Calculated properties

[r2SCAN meta-GGA] VFeRuGe (No. 216): maximum spin moment within an atomic sphere = 2.24 μ_B
[r²SCAN+rVV10] RbGaCl4 (rubidium gallium tetrachloride) (No. 62): enthalpy of formation = -1.81 eV atom⁻¹